Crystal  Symmetry  System  Method  Remark  Result
polar orthorhombic Hf0.5Zr0.5O2 (space group Pca2_1) with 6.25% of the cations replaced by La and 6.25% by Ta  -  one Hf14Zr14La2Ta2O64 quasi-random supercell as a single-domain (001) film, equibiaxial strain of +2%, Voigt axes set with 1 on the long axis and 3 on the polarization vector counted from the fluorite structure  PBEsol  not checked against measurements  elastic constant C44 75 GPa; elastic constant C55 55 GPa; elastic constant C66 90 GPa
clean Al(111) single-crystal surface  -  ordered monolayer of the sulfonic acid C4H10O3S (R-SO3H → RSO3* + ½ H2, R = butyl), molecular coverage 4.15 nm⁻², 2 per periodic cell  optB88-vdW on rev-vdW-DF2 geometries  not checked against measurements; a thicker slab binds a little more weakly  reaction energy per molecule (from the uncoated surface and the gas, negative if favourable) -2.72 eV
non-crystalline In-Ga oxide of metal composition In:Ga = 1:2  -  In atom (bonded to 5 O; 2.91 Å from the defect) at an O vacancy (charge +2; the missing O was bonded to 2 In and 1 Ga; nearest metals Ga at 2.2 Å, In at 2.5 Å, Ga at 2.5 Å, In at 2.9 Å and In at 3.5 Å)  LAK on r2SCAN geometries  such values missed their lab check, which had only other elements; a learned potential made the glass  quadrupole coupling C_Q of ¹¹⁵In 310 MHz
bare NiSi (010) substrate (Pnma axes, b < a, c)  -  Ru atom (bonded to H and 6 C, and to 2 Si and Ni of the surface) of intact adsorbed RuCp2, adsorbate coverage of 0.89 per nm²  r2SCAN ΔSCF on r2SCAN+rVV10 geometries  not checked against measurements; the thin slab distorts; the surface is metastable, as it has a lower form; partly dissociated, with a bond stretched by over 18%; less sure for a transition metal in a compound  core-level Ru 3d5/2 binding-energy shift (relative to Ru bonded to 10 C in gaseous RuCp2, after adding the adsorbate-free surface's work function) -0.96 eV; initial-state part of the Ru 3d5/2 shift (relative to Ru bonded to 10 C in gaseous RuCp2, after adding the adsorbate-free surface's work function) 1.89 eV; final-state (screening) part of the Ru 3d5/2 shift (relative to Ru bonded to 10 C in gaseous RuCp2, after adding the adsorbate-free surface's work function) -2.85 eV
fluorinated m-HfO2(-111) at a coverage of 18.3 F atoms nm⁻²  -  surface Hf atom (bonded to 4 F and 4 O; 2.3 Å below the adsorbate-free surface's top heavy atom) beside intact adsorbed HF, adsorbate coverage of 0.76 per nm²  r2SCAN+rVV10  the surface is metastable, as it has a lower form; a bond of the surface opens  shortest bond length Hf-F 1.99 Å; longest bond length Hf-F 2.19 Å; shortest bond length Hf-O 2.09 Å; longest bond length Hf-O 2.33 Å
Si0.5Ge0.5(100), with OH on each dimer's Si and H on its Ge, on alternate sides of the row  -  recoil ejection of Si(OH) from the surface, kick along the outward normal to the group Si(OH) as a whole, which has 3 Si-Ge bonds to the surface and whose Si lies 2.10 Å below the highest atom, 1.22 nm² cell at 0 K, one trajectory after a recoil of 7.605 eV  r2SCAN molecular dynamics  -  rise of the Si(OH) (at 105.96 fs) 3.51 Å; rise of the Si(OH) (at 131.4 fs) 4.00 Å
non-crystalline In-Ga oxide of metal composition In:Ga = 1:1  -  O atom (bonded to 2 In and 2 Ga at 2.00 to 2.36 Å), sample 6, generated by quenching, no defect introduced  r²SCAN  such values missed their lab check; a learned potential made the glass  quadrupole coupling C_Q of ¹⁷O -3.43 MHz; field-gradient asymmetry η 0.87
wurtzite AlN  P63mc  Hf on Al's site next to Si on Al's site, charge +1, spin 1/2, about C1 symmetry, nucleus: Al with 4 N at 1.88 to 1.91 Å, 5.33 Å from the atom with the most spin  PBEsol on HSE06 geometries  sensitive to the k-mesh  quadrupole coupling eQVzz/h of ²⁷Al 1.67 MHz; net spin on the atom (in its Voronoi cell) 0.006 electrons
amorphous Ga2O3 (a-Ga2O3)  -  O atom (bonded to 3 Ga; 2.48 Å from the defect) at an O vacancy (charge +2; the missing O was bonded to 3 Ga; nearest metals Ga at 2.1 Å, Ga at 2.1 Å, Ga at 2.2 Å, Ga at 3.1 Å and Ga at 3.1 Å)  r²SCAN  not checked against measurements; a learned potential made the glass; without the cell's charged background, about 0.2 eV higher per unit of positive charge; with the core hole its sign may differ  initial-state O 1s binding-energy shift (relative to its element's mean in the defect-free film) -0.16 eV; initial-state O 1s binding-energy shift (relative to the same atom without the defect) 0.55 eV
4H-SiC  -  Mg dopant on a Si site adjacent to a C self-interstitial, 4H polytype, charge +1, spin 1/2, on the quasi-cubic site of Si, about Cs symmetry, nucleus: Si with 4 C at 1.87 to 1.88 Å, 2.52 Å from the atom with the most spin, mean of 2 alike  r2SCAN on HSE06 geometries  the isotropic part lacks core polarization  isotropic ²⁹Si hyperfine coupling a -44.8 MHz; axial ²⁹Si hyperfine coupling b (A∥ = a + 2b) -1.98 MHz
clean α-Al2O3(0001) surface  -  Co atom (bonded to 5 C and Co, and to Al of the surface) of intact adsorbed dicobalt hexacarbonyl tert-butylacetylene, adsorbate coverage of 0.73 per nm²  r2SCAN on r2SCAN+rVV10 geometries  a bond of the surface opens; less sure, as electrons probably drifted into a level that the hole pulls down  Bader charge of Co (with the core hole, counting its charge) 0.37 e; adsorbate's gain of Bader electrons with the core hole (which overstates the charge transfer) 0.22
Zn/Sn co-substituted GaN in the layered hexagonal phase, kept flat, with cation-site fractions of 4.17% and 4.17%, respectively  -  cell and ions relaxed to zero stress, single Ga44Zn2Sn2N48 SQS cell  HSE06 on r2SCAN+rVV10 geometries  not checked against measurements  highest filled level relative to the wurtzite phase's (aligned at the anions) 0.37 eV; lowest empty level relative to the wurtzite phase's (aligned at the anions) 0.01 eV
the reactant complex of the gas-phase protolysis Ga(CH3O)2(CH3) + CH3OH → Ga(CH3O)3 + CH4  -  singlet  r2SCAN-D4//ωB97X-D3(BJ)  not checked against measurements  enthalpy at 298 K relative to the separated reactants -68.0 kJ/mol
TaN  Fm-3m, No. 225  free-standing 1.87 nm thick (110) film, thickness of 12 atomic planes  r²SCAN  magnetic here, unlike the bulk, perhaps spuriously  largest atomic magnetic moment 0.32 μB; lowest atomic magnetic moment (negative if opposed to the largest) -0.01 μB; net sum of the atomic magnetic moments (per 24-atom cell) 0.72 μB
amorphous mixed oxide of indium, gallium and zinc in the atomic proportions 5:1:6  -  Zn atom (bonded to 4 O; 3.52 Å from the defect) at an O vacancy with one H 2.1 Å away (charge -1; as H on metal; the missing O was bonded to 2 In and 2 Zn; the metals nearest to the vacant site are In at 1.4 Å, Zn at 2.2 Å, Zn at 2.6 Å, Zn at 2.7 Å and In at 2.7 Å)  r²SCAN  not checked against measurements; a learned potential made the glass; the structure isn't a minimum in HSE06; it may ionize in a larger cell; metals trap two of the electrons, and in HSE06 such forms are almost never as stable as charge +1; without the cell's charged background, about 0.2 eV higher per unit of positive charge; with the core hole its sign may differ  initial-state Zn 1s binding-energy shift (relative to its element's mean in the defect-free film) -0.22 eV; initial-state Zn 1s binding-energy shift (relative to the same atom without the defect) -0.04 eV
non-crystalline Ga-Zn oxide of metal composition Ga:Zn = 2:1  -  96 O atoms, sample 3, generated by quenching, no defect introduced  HSE06 on r2SCAN geometries  such values missed their lab check; a learned potential made the glass  mean size of the quadrupole coupling C_Q of ¹⁷O (over all) 4.82 MHz; mean size of the quadrupole coupling C_Q of ¹⁷O (over the 73 bonded to 3 metals) 5.25 MHz; mean size of the quadrupole coupling C_Q of ¹⁷O (over the 21 bonded to 4 metals) 3.21 MHz
surface decomposition of NH3* to NH2* + H* on the Al termination of NiAl(100)  -  -  r2SCAN+rVV10//rev-vdW-DF2  not checked against measurements  reaction energy (each species adsorbed separately) -1.05 eV
ScAl  Pm-3m, No. 221  Si dopant on an Al site  optB86b-vdW on r2SCAN geometries  not checked against measurements  solution energy (against bulk Si and bulk Al) -0.02 eV
aqueous Ge–Ge hydrolysis of the germanium model cluster Ge(GeH3)(OH)2–GeH3  -  1 additional explicit water molecule(s), neat water, direct mechanism without adduct  LC-ωPBE-D3(BJ)/SMD//B3LYP-D4  this method missed its lab check; the change with temperature is unreliable; ωB97M-V's barriers for Ge and SiGe are far above those from measured etch rates  log10 of the Eyring rate per bond in s⁻¹ (80 °C, in pure water) -13.4; log10 of the Eyring rate per bond in s⁻¹ (160 °C, in pure water) -9.8
reaction SiH2(SiH3)-SiH3 + F⁻ (Si-Si cleavage, aqueous, Si cluster model)  -  associative pathway, 6 additional explicit waters, etchant concentration 1 mol/L  ωB97M-V/C-PCM//B3LYP-D4  this method missed its lab check  Gibbs energy of the reactant complex relative to the separated reactants (25 °C) 30.5 kJ/mol; Gibbs energy of the first transition state relative to the separated reactants (Si-F forms, 25 °C) 65.7 kJ/mol; Gibbs energy of the first intermediate relative to the separated reactants (adduct, 25 °C) 53.9 kJ/mol; Gibbs energy of the second intermediate relative to the separated reactants (with the bond broken and a new group on the center, 25 °C) 85.8 kJ/mol; Gibbs energy of the third intermediate relative to the separated reactants (with the bond broken and a new group on the center, 25 °C) 80.3 kJ/mol; Gibbs energy of the fourth transition state relative to the separated reactants (2 H transfers, 25 °C) 97.1 kJ/mol
β-ZrF4(100)  -  top Zr atom (originally bonded to 6 F) carrying 2 tfac (the surface has 2 F fewer; tfac = trifluoroacetylacetonate), 1.54 nm² cell  r2SCAN+rVV10  a state may be metastable; crowded by its periodic images  Bader charge of the Zr atom 2.87 e; total Bader charge of the ligands -1.20 e; outward displacement of the Zr atom 0.09 Å; length of the Zr atom's shortest bond to the surface 2.10 Å; number of the Zr atom's remaining bonds to the surface 5
amorphous SiO2 with a surface OH concentration of 4.1 × 10¹⁴ cm⁻²  -  etch step (*O)3SiF + HF(g) + MeOH(g) → (*O)2SiF2 + *OH + CH3OH(g) (HF breaking the Si-O back bond, with MeOH as the proton's relay), at the Si atom initially bonded to one F (1.58 Å) and three O (1.60, 1.61, 1.63 Å), 1.63 Å bond cleaved, 1.45 nm² surface cell  HSE06-D3(BJ)//r2SCAN+rVV10  not checked against measurements; one patch of a glass that a learned potential made; one site of one small amorphous model; the reference surface relaxed to a lower form; the surface is metastable, as it has a lower form  co-adsorption energy of both molecules before reaction (negative if bound) -1.26 eV; reaction energy (from the separated reactants to the separated products) -1.30 eV; reaction energy (from the separated reactants to the adsorbed products, before desorption) -2.02 eV; desorption energy of the gaseous product 0.73 eV
Si2Cl6* → 2 SiCl3* over Si-terminated tetragonal MoSi2(112) bearing 6.5 Cl atoms/nm²  -  in-plane cell area 1.24 nm²  optB88-vdW//rev-vdW-DF2  the same calculation in rev-vdW-DF2 missed its lab check on clean surfaces' barriers; the surface itself rearranges; the layer rearranges into a higher form than its reference, and a lower one may exist; may include a further rebuilding of the surface; a lower path, on which other bonds change too, may exist  activation barrier from the adsorbed reactant 3.61 eV; energy of the transition state relative to the gas-phase reactant 2.89 eV
amorphous In-Ga-Zn oxide (In:Ga:Zn = 2:1:2)  -  Zn atom (bonded to 4 O; to 5 O without the defect; 3.37 Å from the defect) at an O vacancy (charge +2; the missing O was bonded to 2 In, 1 Ga and 1 Zn; nearest metals Ga at 1.6 Å, Zn at 2.1 Å, In at 2.6 Å, In at 2.8 Å and Zn at 3.4 Å)  r²SCAN  such values missed their lab check; a learned potential made the glass  quadrupole coupling C_Q of ⁶⁷Zn 29.0 MHz; field-gradient asymmetry η 0.15
bare Co(0001)  -  band of the N-H stretch of NH bonded to C and two Co (one mode per cell) at the reacting site after the step aniline → NHPh* + H* (aniline dissociates at a bond to H), 0.8 nm² cell  rev-vdW-DF2  not checked against measurements; the product may have lower forms  infrared intensity (per cell, field normal to the surface) 1.1 km/mol
gaseous WF6  -  name: tungsten hexafluoride  G0W0@ωB97X-D3(BJ)//ωB97X-D3(BJ)  not checked against measurements  binding energy of occupied level 7 (counted from the highest, with levels of like energy grouped) 37.3 eV; binding energy of occupied level 8 (counted from the highest, with levels of like energy grouped) 38.3 eV
non-crystalline La2Si2O7  -  reaction Si-O + NH3 → Si-NH2 + H-O of one molecule with one Si-O bond, for cleavage of one 1.64 Å bond chosen for its low final-state energy, with attack on Si bound to 4 O and the leaving O bridging 1 Si and 2 La at 86° and 165° to the cleaved bond  r2SCAN+rVV10  a learned potential made the glass  calculated gap of the cell at Γ (before the molecule comes) 4.59 eV; calculated gap of the cell at Γ (with the molecule beside it, before it reacts) 4.73 eV; calculated gap of the cell at Γ (at the transition state) 4.43 eV; calculated gap of the cell at Γ (in the product) 4.68 eV
non-crystalline In-Ga oxide of metal composition In:Ga = 2:1  -  In atom (neighbours O at 2.05, 2.13, 2.18, 2.25, 2.25 and 2.31 Å; nearest metal In at 2.94 Å; 6.07 Å from the defect) at an O vacancy holding one H (charge 0; as H on metal; the missing O was bonded to 2 In and 2 Ga; nearest metals In at 1.8 Å, Ga at 2.1 Å, In at 2.5 Å, Ga at 2.9 Å and In at 3.0 Å)  HSE06 on r2SCAN geometries  not checked against measurements; a learned potential made the glass; it may ionize in a larger cell; this method's Ga and In couplings were 30 to 70% too small in two measured radicals; the isotropic part lacks core polarization; this form is never the stable one in HSE06  isotropic ¹¹⁵In hyperfine coupling 78.9 MHz; principal ¹¹⁵In hyperfine value (smallest in size) 77.8 MHz; principal ¹¹⁵In hyperfine value (middle in size) 78.0 MHz; principal ¹¹⁵In hyperfine value (largest in size) 80.9 MHz
reaction Ru(cymene)(chd)* → Ru(cymene)* + chd* on Ru(0001) precovered with 7.5 O per nm²  -  1.59 nm² cell, chd: 1,3-cyclohexadiene, cymene: p-cymene  harmonic transition-state theory on optB88-vdW//rev-vdW-DF2  the same calculation in rev-vdW-DF2 missed its lab check on clean surfaces' barriers; includes a transfer of charge that depends on the cell, and is probably overstated; the path may rise further; only an estimate, as no saddle converged; may be too fast, as any rise to the separated fragments isn't counted  log10 of the forward rate constant in s⁻¹ (200 °C) 3.0; log10 of the forward rate constant in s⁻¹ (300 °C) 4.6; log10 of the forward rate constant in s⁻¹ (400 °C) 5.8
ZnSe  -  H dopant on a Se site, defect charge +1, H in a relaxed off-site position, scattering by free carriers excluded, 1e20 defects per cm³  PBEsol (partly with r2SCAN force constants) + T-matrix and Boltzmann transport  the same calculation in r2SCAN missed its lab check on dopants that give free carriers; the defect's scattering is probably a little low  lattice thermal conductivity at 200 K 12.4 W/(m K); lattice thermal conductivity at 400 K 7.39 W/(m K); lattice thermal conductivity at 600 K 5.23 W/(m K)
Al7BN8  Cm  Ca on Al's site, an ordered alloy, on the 4b site with 4 N neighbours at a mean 1.90 Å  r²SCAN  a lower state may be missing  unpaired electrons (charge 0) 1; unpaired electrons (charge -1) 0.0
zinc-blende BP  F-43m, No. 216  Cu dopant on a B site, 1×10²⁰ cm⁻³ of defects in the -2 charge state, neglecting phonon-carrier scattering  r2SCAN + T-matrix and Boltzmann transport  this method missed its lab check on dopants that give free carriers  reduction of the lattice thermal conductivity at 300 K 66 %; added thermal resistivity at 300 K 4.2 m K/kW